Calculated properties

MoNbCSn [P-3m1] | OFR2 | density of electronic states g(E) within roughly 0.2 eV on either side of the Fermi level: 0.577 states/eV per atom